Computed values

1. an antiparallel bilayer of SnSe2 with its upper layer shifted 1/6 of the cell's long diagonal from AbC CbA stacking, at +4% biaxial strain, sites lettered from the bottom, anions in capitals, AbC AcB is at 1/3: r2SCAN+rVV10 (remark: not checked against measurements) energy relative to AbC AcB stacking 76.48 meV per unit cell, interlayer spacing between the facing atomic planes 3.548 Å, electrostatic potential step (vacuum above minus below) 6.9 mV
2. an antiparallel bilayer of SnS2 with its upper layer shifted 5/12 of the cell's long diagonal from AbC CbA stacking, at -2% biaxial strain, sites lettered from the bottom, anions in capitals, AbC AcB is at 1/3: r2SCAN+rVV10 (remark: not checked against measurements) energy relative to AbC AcB stacking 8.27 meV per unit cell, interlayer spacing between the facing atomic planes 3.175 Å, electrostatic potential step (vacuum above minus below) 0.9 mV
3. 180°-twisted HfS$_2$ bilayer with AbC CbA stacking, ε$_{xx}$ = ε$_{yy}$ = -4%, atomic planes listed from the bottom, A/B/C for anions and a/b/c for cations: HSE06-D3(BJ) on r2SCAN+rVV10 geometries (remark: not checked against measurements; sensitive to the layer spacing, which this method didn't relax) energy relative to AbC AcB stacking 94.96 meV per unit cell